DFT results

r²SCAN + spin-orbit coupling gives BaLaAuTe2Se [#63] (remark: The undoped crystal's own electrons and holes change the coefficient by 10 μV/K or more up to 10¹⁸ per cm³ at 900 K, and the second set's often at heavier doping and lower temperature too. Those values hang on the gap, and on giving electrons and holes the same relaxation time. r2SCAN usually makes a gap too narrow. HSE06 gives these bands a gap of 1.31 eV) a Seebeck tensor component Saa at 600 K without doping of -20 μV K⁻¹. r²SCAN gives the 193Ir Mössbauer spectrum of SrIrCuSi2 [#119] a nuclear quadrupole splitting of Ir of -2.11 mm/s, an Ir-site Vzz of -13.7 ×10²¹ V/m² and an asymmetry parameter of the electric field gradient at Ir of 0.00.